Calculated properties

At the PET-MAD-S 1.6 (machine-learned potential) level, CN$_{2}$Nb$_{2}$W in C2, No. 5 shows a bulk modulus of 270 GPa.